formula & symmetry & method & remark & energy of mixing from Au3Sn and Ag3Sn in the Cmcm structure [meV/atom] \\
\hline
Ag5AuSn2 & Amm2 & SG4 & doubtful: it includes the strain energy of another functional's geometry & -11.89 \\
Ag2AuSn & Cmcm & SG4 & doubtful: it includes the strain energy of another functional's geometry & -23.76 \\